[DFT (PBE)] NdCuO2 [R-3m]: highest spin moment of any atom = 2.844 Bohr magnetons
[r2SCAN meta-GGA] Cr2Pb3Ge4O14 [P1, #1]: highest spin moment of any atom = 2.780 Bohr magnetons
[DFT (PBEsol)] MnFePtPd5 [Pmmm]: highest spin moment of any atom = 3.773 Bohr magnetons
[DFT (PBEsol)] sodium lanthanum neodymium oxide Na2LaNdO4 [I-4m2, #119] (remark: doubtful: the run may have ended in a false, metastable or unconverged electronic or spin state): highest spin moment of any atom = 2.819 Bohr magnetons
[DFT (PBE)] lithium cobalt fluoride Li4CoF7 [F-43m, #216]: highest spin moment of any atom = 3.123 Bohr magnetons
[DFT (PBE)] AgCrSe2 [R-3m]: highest spin moment of any atom = 2.839 Bohr magnetons [experiment: AgCrSe2 (R3m): ordered moment 2.55 μB (for Cr, powder neutron diffraction)]
[PBE+U] VOF [P21, #4]: highest spin moment of any atom = 1.970 Bohr magnetons
[DFT (PBE)] manganese zirconium titanium oxide Mn2ZrTiO6 [R3, #146], (0001)-plane biaxial strain: -0.75%: highest spin moment of any atom = 4.667 Bohr magnetons
[DFT (PBE)] Rh-Co-Al compound RhCo3Al10 [P63/mmc, #194]: highest spin moment of any atom = 0.000 Bohr magnetons
[DFT (PBE)] Cr-Ni-Tl compound CrNi4Tl [P3m1, #156]: highest spin moment of any atom = 3.220 Bohr magnetons
[DFT (PBEsol)] MnSb2F12, 2D slab: highest spin moment of any atom = 4.138 Bohr magnetons
[PBE+U] Ni2Na2Si2O7 [Ama2, #40]: highest spin moment of any atom = 1.810 Bohr magnetons